DFT results

orthorhombic Sr2NbHO3 [#71] / DFT-r2SCAN / formation enthalpy -2.34 eV per atom
K2MgFeH6 [P-3m1], no spin / DFT-r2SCAN / formation enthalpy -0.30 eV per atom
tetragonal RbFe2OF5 [#109] / r2SCAN+U / formation enthalpy -2.58 eV per atom
cubic Be7P2N8 [#216] / DFT-PBE / formation enthalpy -0.91 eV per atom
orthorhombic europium diselenide (EuSe2) [#70] / r2SCAN+rVV10 / formation enthalpy -1.62 eV per atom
monoclinic BaAs3 [#12] / r2SCAN+rVV10 / formation enthalpy -0.80 eV per atom
monoclinic Pb3HS3Br [#8] / r2SCAN+rVV10 / formation enthalpy -0.61 eV per atom
monoclinic BaY2S4 [#12] / r2SCAN+rVV10 / formation enthalpy -2.42 eV per atom
orthorhombic LiTlO2 [#26] / r2SCANh / formation enthalpy -1.24 eV per atom
Cs2VI2Cl3 [Cmmm] / r2SCAN+U+rVV10 / formation enthalpy -1.66 eV per atom
TlPdF3 [Pm-3m] / DFT-r2SCAN / formation enthalpy -1.68 eV per atom
Cs4Rb2Np2O9 [Cmmm] / DFT-r2SCAN / formation enthalpy -2.41 eV per atom
tetragonal Al2HfO4Cl2 [#139] / DFT-r2SCAN / formation enthalpy -2.90 eV per atom
monoclinic K3Fe4Cl12 [#6] / r2SCAN+U+rVV10 / formation enthalpy -1.50 eV per atom
Eu3GeS4Br2 [P31m] / r2SCAN+rVV10 / formation enthalpy -1.71 eV per atom
ramsdellite MnO2 [Pnma] / r2SCAN+U+rVV10 / formation enthalpy -1.83 eV per atom [measured: formation enthalpy = -520.1 kJ/mol (orthorhombic, 298 K)]